Computed values

Formula & Space group & Theory & Result \\
\hline
AlRh₂Mg & P4/mmm & r2SCAN & shear modulus 99.6 GPa; Young's modulus 251 GPa; Poisson ratio 0.26; density 7.74 g/cm³; hydrostatic bulk modulus 172 GPa; universal anisotropy index 0.01 \\
ZrK₂Te₃ & P2₁/c & r²SCAN+rVV10 & field gradient Vzz (Zr) -2.83 ×10²¹ V/m²; field gradient's asymmetry (Zr) 0.49; quadrupole coupling size (Zr) 12.1 MHz; highest NQR line (Zr) 3.47 MHz \\